Formula; Case; Functional; Remark; log10 of the uptake rate ratio of Cu(111) to SiO2 at 150 °C
clean (111) surface of copper in comparison with amorphous SiO2 bearing 4.1 OH per square nanometer; "initial uptake of dichlorobis(cyclopentadienyl)hafnium after the inhibitor acetic acid (100 Pa; a layer with a one-molecule gap in each cell wherever it stays), 10 Pa precursor partial pressure"; transition-state theory on rev-vdW-DF2//r2SCAN+rVV10 (no better than guessing on published processes); "this method missed its lab check on sticking probabilities; first steps on ideal surfaces, not a film's selectivity; one patch of a glass that a learned potential made; the reference surface relaxed to a lower form; the slab has a lower form; this approach missed its lab check on selectivity; uptake on Cu(111) may be too low; uptake on SiO2 may be too high"; -6.8